Computed values

1. cubic YScRhNi (F-43m), Rh_Y×, 32-atom cell, from the pure elements: DFT-PBEsol ΔE_f 1.27 eV
2. Nb3Te5 (P1), neutral Te vacancy (site 8 of 10), 32-atom cell, Te-rich: DFT-r2SCAN ΔE_f 3.60 eV
3. tetragonal La9AlSn2 (P4/mmm), V_La× (site 2 of 4), 24-atom cell, from the pure elements: DFT-PBEsol ΔE_f 1.42 eV
4. orthorhombic PdAu5In2 (Pbam), V_Au× (site 3 of 3), 32-atom cell, from the pure elements: DFT-r2SCAN ΔE_f 0.19 eV
5. In7AsSb6 (I-4m2), neutral Sb interstitial, 28-atom cell, from the pure elements: DFT (LDA) (remark: doubtful: it includes the strain energy of another functional's geometry) ΔE_f 2.06 eV
6. orthorhombic Sn4SeTe3 (Cmmm), V_Se×, 32-atom cell, from the pure elements: r2SCAN+SOC ΔE_f 2.43 eV
7. trigonal HfTa2NbN4 (P3m1), V_Ta× (site 2 of 2), 32-atom cell, from the pure elements: DFT-PBEsol ΔE_f 2.34 eV
8. tetragonal Sc2Rh5P2 (P4/mmm), B_i×, 36-atom cell, from the pure elements: PET-OMat-S (machine-learned potential) ΔE_f 0.99 eV